Simulation summary

| Crystal | Space group | System | Method | Remark | Isotropic ¹³C hyperfine coupling a [MHz] | Axial ¹³C hyperfine coupling b (A∥ = a + 2b) [MHz] |
|---|---|---|---|---|---|---|
| 3C-silicon carbide | F-43m | vacancy-vacancy pair (Vac(C)–Vac(C)), 3C polytype, charge +1, spin 1/2, about Cs symmetry, nucleus: C with 4 Si at 1.87 to 1.90 Å, 1.87 Å from the atom with the most spin, mean of 2 alike, the higher in isotropic coupling's size of 2 such | r2SCAN on HSE06 geometries | in a test radical the isotropic part was over 25% off the all-electron value | 31.4 | 5.89 |